formula & symmetry & case & theory & remark & luminescence band width at 0 K for capture of a hole by the defect with charge +1 [eV] \\
\hline
bixbyite In2O3 & Ia-3 & Ti on In's site next to a vacancy of O, on the In site with 6 O neighbours at a mean 2.19 Å, net spin 1 μB at charge +2 and 0 μB at charge +1, in a metastable form at charge +1 & HSE06 & a lower state was found; one charge is never the lowest (negative U); the pair isn't bound at some charges; the host also self-traps holes; such values missed their lab check & 0.38 \\